Computed values

ScPtZn (Cmcm), (130) surface
functional: r2SCAN
specific surface energy: 1.33 J m⁻²

KHf3Te6 (C2/m), (001) surface
functional: r2SCAN
specific surface energy: 0.15 J m⁻²

YAsP4 (P21/m), (100) surface
functional: r2SCAN
specific surface energy: 0.72 J m⁻²

cadmium titanate (111) (Pna21)
functional: r2SCAN
specific surface energy: 1.24 J m⁻²

Li3YIn4 (R-3m), (01-15) surface
functional: r²SCAN+rVV10
specific surface energy: 0.89 J m⁻²

BaIrIn4 (102) (Pmma)
functional: r2SCAN
specific surface energy: 0.82 J m⁻²

NaLiZn3O4 (001) (Cm)
functional: r2SCAN
remark: may be polar
specific surface energy: 0.78 J m⁻²

Hf2CuGe4 (041) (Cmcm)
functional: LDA
specific surface energy: 1.70 J m⁻²